DFT results

Formula	System	Theory	Remark	Initial-state Ga 1s core-level shift (CLS) from the mean Ga binding energy in the defect-free film [eV]	Ga 1s binding energy shift in the initial-state approximation, relative to the same atom without the defect [eV]
low-density a-InGaZnO4 model with ρ = 5.53 g·cm⁻³	Ga atom (bonded to 4 O; 3.43 Å from the defect) at interstitial H (charge -1; as H on metal; nearest metals Ga at 1.7 Å, Ga at 2.0 Å, Zn at 2.9 Å, Ga at 2.9 Å and Ga at 3.4 Å)	r²SCAN	not checked against measurements; a learned potential made the glass; usually not the lowest form at this charge; includes a lasting rearrangement of the glass; without the cell's charged background, about 0.2 eV higher per unit of positive charge; with the core hole its sign may differ	0.16	-0.10